Simulation summary

## amorphous Si67B17Al16 oxide
r2SCAN with HSE06's shift results
remark: a learned potential made the glass
calculated Tauc-plot optical bandgap: 7.31 eV
refractive index (633 nm): 1.476

## 47.1ZrO2·35.3SiO2·17.6Y2O3 glass
r2SCAN with HSE06's shift results
remark: a learned potential made the glass
calculated Tauc-plot optical bandgap: 5.55 eV
refractive index (633 nm): 1.920

## Si0.71Zr0.24Y0.05O0.556N0.946 glass
r2SCAN with HSE06's shift results
remark: a learned potential made the glass
calculated Tauc-plot optical bandgap: 3.66 eV
refractive index (633 nm): 2.074

## 63.8SnO2·19In2O3·13.5SiO2·3.7Ga2O3 glass
r2SCAN with HSE06's shift results
remark: a learned potential made the glass
calculated Tauc-plot optical bandgap: 2.55 eV
refractive index (633 nm): 2.001